First-principles data

## As2 Ba1 Be2 [No. 139], at the lattice parameters of BaBe2P2
HSE06 results
calculated band-gap energy: 0.51 eV

## Al2 As2 In4 N1 Sb3 [No. 6]
r²SCAN+D4 results
remark: doubtful: it includes the strain energy of another functional's geometry
formation energy from the elements: -0.18 eV per atom

## Cl4 Ir4 O1 S3 [No. 156]
rVV10 results
calculated band-gap energy: 1.07 eV

## Ti2Zr2BiSb [Cmcm]
HSE06 results
density of states N(E) averaged over approximately EF ± 0.4 eV: 0.656 states/eV per atom
highest Γ-point phonon frequency of the simulation cell: 271.2 cm^-1

## Ag1 Br1 I5 Na2 Y1 [No. 1]
r2SCAN results
atomic volume: 37.9 Å³/atom

## Cs2 Li2 Mg1 S4 Zn1 [No. 21]
PBEsol results
isotropic shear modulus μ (Hill approximation): 20.08 GPa
E_VRH: 49.40 GPa
highest Γ-point phonon frequency of the simulation cell: 453.4 cm^-1
alloy formation enthalpy from the I-4m2 parent compounds CsLiMgS2 and CsLiZnS2: 2.796 meV atom⁻¹
ν_VRH: 0.230
isotropic aggregate VP: 4.006 km s⁻¹

## TaNb2As5 [Cmc21]
r2SCAN results
formation energy from the elements: -0.26 eV per atom

## Al4 As1 P1 Sb2 [No. 115]
PBEsol results
average electron effective mass: 0.17 mₑ